crystal; space group; system; functional; result; measured
K3Cl2Br; P-6m2; P-6m2 ordering, 19% unlike pairs; PBE; "D_calc 2.192 g/cm^3; mean NN distance 3.229 Å; lattice parameter a 4.442 Å; unit cell dimension c 23.77 Å"; -
alpha-quartz silicon dioxide; P3_221; -; PBEsol; "D_calc 2.588 g/cm^3; mean NN distance 1.630 Å; lattice parameter a 4.950 Å; unit cell dimension c 5.451 Å; shortest interatomic distance involving Si 1.630 Å"; density 2.66 g/cm³ (quartz, specific gravity), a = 4.91, c = 5.4 Å (low quartz (trigonal), low-temperature form, called beta in source)